First-principles data

formula & case & functional & remark & result \\
\hline
CH$_{3}$CH(CH$_{3}$)NH$_{2}$* → CH$_{3}$CH(CH$_{3}$)NH* + H*, Al/Cu-terminated η2-CuAl(001), axes b < c < a & - & RPBE//rev-vdW-DF2 & not checked against measurements & reaction energy at infinite separation of the adsorbed species -0.14 eV \\
clean AlN(000$\bar{1}$) 2x2, Al adatom model & reaction GeH4(g) → GeH3* + H* (dissociative adsorption; GeH3 goes to the Al adatom and H to the N rest atom) at an adatom and the nearest rest atom (bare Al and bare N), 1.00 nm² surface cell & r²SCAN+rVV10 & not checked against measurements; other bonds change too; the product isn't quite the equation's & reaction energy relative to the separated reactants -2.07 eV \\
β2 phase of the otherwise clean GaAs(001)-(2×4) surface & reaction Al(CH3)2* → AlCH3* + CH3* (decomposition of an adsorbed fragment; the group's CH3 moves to a surface Ga atom that is two bonds from its site, and its Al atom bonds to a surface As atom that is bonded to its site) at a threefold atom at the trench's edge and the dimer atom that it bears (Ga-CH3 and As-Al(CH3)2), 2.55 nm² surface cell & r²SCAN+rVV10 & not checked against measurements; the surface rearranged as it relaxed & ΔE$_{rxn}$ 0.53 eV \\
Si0.5Ge0.5(100)-(2×1), with one Cl on each dimer atom & etch step (*Si)SiCl3 + *Ge-Cl → *Si-*Ge + SiCl4(g), where the two that stay were already bonded before the step (SiCl4 leaving, with a neighbour's Cl; once the site has reacted with 2 HCl), at the Si that starts bonded to Cl at 2.04, Cl at 2.04, Cl at 2.04 and Si at 2.38 Å, whose 2.38 Å bond breaks, 1.22 nm² cell & r²SCAN+rVV10 & this method missed its lab check on desorption; includes the strain of a crowded layer; may include the relief of strain in an etched pit; one random arrangement of the alloy & reaction energy (products separated) 0.70 eV; E$_{des}$ of the gaseous product 0.12 eV \\
bare Cu(111) & reaction AlMe2* → AlMe* + Me* (further dissociation; following AlMe3 → AlMe2* + Me*; the grafted Al is bonded to three Cu of the surface), 0.88 nm² cell & r²SCAN+rVV10 & not checked against measurements & ΔE$_{rxn}$ 0.17 eV \\
hydroxylated α-cristobalite SiO$_{2}$(101) (single silanols, 4.9 OH/nm²) & reaction O-SiMe(NMe2)2* + H2O → O-SiMe(NMe2)(OH)* + HNMe2 (co-reactant's ligand exchange; following O-H* + SiMe(NMe2)3 → O-SiMe(NMe2)2* + HNMe2; the grafted Si is bonded to one O of the surface), 1.63 nm² supercell & HSE06-D3(BJ)//r²SCAN+rVV10 & not checked against measurements; the by-product is still bonded & reaction energy from isolated reactants to adsorbed products (before desorption) 0.22 eV \\
amorphous InGaZnO$_{4}$ network & reaction In-O + NH3 → In-NH2 + H-O of one molecule with one In-O bond, at one 2.27 Å bond picked for a low product, with the attacked In bonded to 5 O, and the leaving O to 1 Ga, 2 Zn and 1 In at angles of 90°, 95° and 118° to the bond & rev-vdW-DF2 on r²SCAN+rVV10 geometries & the same calculation in r2SCAN+rVV10 missed its lab check on reaction energies; a learned potential made the glass; other bonds change too; the search is unsure in glasses with a metal; the attacked bond doesn't fully break; includes a lasting rearrangement of the glass & overall reaction energy from the free gas molecule and guest-free glass to the product (negative if downhill) -0.03 eV \\
AlH$_{3}$* → AlH$_{2}$* + H* over the clean Al-terminated D023-ZrAl$_{3}$(110) surface & - & optB88-vdW//rev-vdW-DF2 & this method puts whole depositions too far uphill & reaction energy at infinite separation of the adsorbed species 0.22 eV \\
otherwise H-covered 3C-SiC(001)-2×1 & reaction H(g) + F* → HF(g) (abstraction by a radical) at a surface Si atom, a neighbouring Si bears H, 1.52 nm² cell & HSE06-D3(BJ)//r²SCAN+rVV10 & not checked against measurements & reaction energy with both reactants and products at infinite separation 0.30 eV \\
H-covered Ge(001)-2×1 & reaction GeCl4(g) + H* → GeCl3* + HCl(g) (exchange with a surface group; the two bonds swap partners) at a surface Ge atom, 2.56 nm² cell & rev-vdW-DF2//r²SCAN+rVV10 & not checked against measurements & reaction energy with both reactants and products at infinite separation -0.55 eV \\
bond-breaking step that turns adsorbed CH$_{2}$NH into adsorbed CH$_{2}$N plus hydrogen adatom on Co/Si-terminated CoSi$_{2}$(110) & - & rev-vdW-DF2 & not checked against measurements & reaction energy at infinite separation of the adsorbed species 0.36 eV \\
H/Si(110) at a coverage of one H on every top-layer Si atom & etch step (*Si)SiF3 + F2(g) → *SiF + SiF4(g) (F2 breaking the last Si-Si back bond; once the site has reacted with 2 HF), 1.25 nm² surface cell & HSE06-D3(BJ)//r²SCAN+rVV10 & not checked against measurements; may include the relief of strain in an etched pit & E$_{rxn}$ (non-interacting products minus non-interacting reactants) -8.93 eV \\
cyclo[CH(SiH)CHCHCHCH]* + * → cyclo[CH(Si)CHCHCHCH]* + H* on Ti$_{5}$Si$_{3}$(0001) (Si/Ti-terminated) & - & optB88-vdW//rev-vdW-DF2 & not checked against measurements; the program warned about an electronic state & reaction energy at infinite separation of the adsorbed species -0.84 eV \\
reaction C6H6* → cyclo[CCHCHCHCHCH]* + H* on Ru/Si-terminated CsCl-type RuSi(110) precovered with 14.4 Si per nm² & surface cell area 0.97 nm² & optB88-vdW//rev-vdW-DF2 & not checked against measurements; the surface itself rearranges & reaction energy at infinite separation of the adsorbed species -0.10 eV \\
AlH(CH$_{3}$)$_{2}$* → AlH(CH$_{3}$)* + CH$_{3}$* on Cp-precovered (3.7 nm⁻²) Al/Ni-terminated NiAl(110) & surface cell area 1.64 nm² & optB88-vdW//rev-vdW-DF2 & this method puts whole depositions too far uphill; the layer rearranges into a higher form than its reference, and a lower one may exist & reaction energy at infinite separation of the adsorbed species 0.31 eV \\
dissociation of adsorbed CHCHC into adsorbed CHC and CH on the Al-terminated Ni$_{2}$Al$_{3}$(10$\bar{1}$1) surface & - & r²SCAN+rVV10//rev-vdW-DF2 & not checked against measurements & reaction energy at infinite separation of the adsorbed species -0.52 eV \\